DFT results

uncovered (110) face of tungsten, surface W atom (bonded to H and 10 W; level with the adsorbate-free surface's top heavy atom; one of 2 alike) beside the adsorbed product of the step Et* → CH2=CH2* + H* (earlier: Et is adsorbed alone), coverage 0.88 per nm²
functional: r²SCAN ΔSCF on r²SCAN+rVV10 geometries
remark: its lab check passed, but had no case like this; the product may have lower forms
binding energy of the W 4f7/2 photoemission line (zero at the Fermi level, calibrated using one measured line): 31.19 eV
W 4f7/2 chemical shift referenced to the substrate's own W 4f7/2 line: -0.20 eV
initial-state contribution to the substrate-referenced tungsten 4f7/2 binding-energy shift: -0.06 eV
core-hole screening contribution to the W 4f7/2 BE shift relative to the substrate signal: -0.14 eV

clean (100)-oriented MgO surface, W atom (bonded to 4 N, and to O of the surface) of intact adsorbed W(NtBu)2(NMe2)2, coverage 0.57 per nm²
functional: r²SCAN ΔSCF on r²SCAN+rVV10 geometries
remark: its lab check passed, but had no case like this; its calibration, in a metal, may not carry over; less sure for a transition metal in a compound
W 4f7/2 core ionization energy (relative to the vacuum level of the surface with no adsorbate, calibrated using one experimental peak): 37.94 eV

surface-hydroxylated m-HfO2(-111) (2.3 OH_t and 2.3 OH_br per nm²), W atom (in Cl4W; bonded to 4 Cl, and to 2 O of the surface) of the adsorbed product of the step O-H* + WCl5 → O-WCl4* + HCl, coverage 0.76 per nm²
functional: r²SCAN ΔSCF on r²SCAN+rVV10 geometries
remark: its lab check passed, but had no case like this; its calibration, in a metal, may not carry over; the product may have lower forms; about the mean of a spin-split line; less sure for a transition metal in a compound
W 4f7/2 core ionization energy (relative to the vacuum level of the surface with no adsorbate, calibrated using one experimental peak): 39.61 eV

amorphous Al2O3 between W(110) electrodes, W atom (bonded to 1 O at 2.16 Å, 8 W at 2.62 to 3.22 Å and 1 Al at 3.06 Å; in the electrode's outer plane) in a stack
functional: PBEsol ΔSCF on r²SCAN geometries
remark: atoms' shifts narrowly missed their lab check; one small model of the interface; the stack has a lower, rebuilt form
W 4f7/2 CEBE (zero at E_F, scale calibrated to one measured line): 31.19 eV
W 4f binding energy shift relative to the average peak position in the electrode interior: 0.05 eV
initial-state (IS) term of the W 4f core-level shift (CLS) with the mean line inside the electrode set to zero: 0.17 eV
W 4f BE shift due to final-state effects, relative to the mean BE inside the electrode: -0.12 eV

bare wurtzite ZnO(10-10) surface, W atom (in F5W; bonded to 5 F, and to O of the surface) of the adsorbed product of the step WF6 → WF5* + F*, coverage 0.75 per nm²
functional: HSE06 ΔSCF on r²SCAN+rVV10 geometries
remark: its lab check passed, but had no case like this; its calibration, in a metal, may not carry over; the product may have lower forms; less sure, as electrons probably drifted into a level that the hole pulls down; functionals disagree widely; less sure for a transition metal in a compound
W 4f7/2 core ionization energy (relative to the vacuum level of the surface with no adsorbate, calibrated using one experimental peak): 42.71 eV

bare monoclinic ZrO2(-111), W atom (in F4W; bonded to 4 F, and to 2 O of the surface) of the adsorbed product of the step WF5* → WF4* + F* (earlier: WF6 dissociates at its bond to F), coverage 0.75 per nm²
functional: HSE06 ΔSCF on r²SCAN+rVV10 geometries
remark: its lab check passed, but had no case like this; its calibration, in a metal, may not carry over; the product may have lower forms; less sure, as electrons probably drifted into a level that the hole pulls down; less sure for a transition metal in a compound
W 4f7/2 core ionization energy (relative to the vacuum level of the surface with no adsorbate, calibrated using one experimental peak): 42.02 eV

Ru(0001), with a quarter layer of O in hcp hollows (2×2), W atom (in Cl4W; bonded to 4 Cl, and to O and 2 Ru of the surface) of reacted WCl6 (split into Cl4W (on O and Ru) and 2 × Cl (on Ru)), coverage 0.99 per nm²
functional: r²SCAN ΔSCF on r²SCAN+rVV10 geometries
remark: its lab check passed, but had no case like this; its calibration, in a metal, may not carry over; other products may be lower; less sure for a transition metal in a compound
binding energy of the W 4f7/2 photoemission line (zero at the Fermi level, calibrated using one measured line): 32.88 eV

(0001) surface of β-Si3N4 with NH2 and NH coverages of 6.0 and 6.0 nm⁻², W atom (in Cl3H3N2W; bonded to N and 3 Cl, and to N of the surface) of the adsorbed product of the step N-WCl4* + N2H4 → N-WCl3(NHNH2)* + HCl (earlier: WCl5 binds at N-H and loses Cl as HCl), coverage 0.67 per nm²
functional: PBEsol ΔSCF on r²SCAN+rVV10 geometries
remark: its lab check passed, but had no case like this; its calibration, in a metal, may not carry over; the product may have lower forms; about the mean of a spin-split line; less sure for a transition metal in a compound
W 4f7/2 core ionization energy (relative to the vacuum level of the surface with no adsorbate, calibrated using one experimental peak): 36.76 eV

bare Cu(100), W atom (in C5O5W; bonded to 5 C, and to 4 Cu of the surface) of reacted W(CO)6 (split into C5O5W (on Cu) and CO (on Cu)), coverage 0.99 per nm²
functional: PBEsol ΔSCF on r²SCAN+rVV10 geometries
remark: its lab check passed, but had no case like this; its calibration, in a metal, may not carry over; other products may be lower; less sure for a transition metal in a compound
binding energy of the W 4f7/2 photoemission line (zero at the Fermi level, calibrated using one measured line): 31.28 eV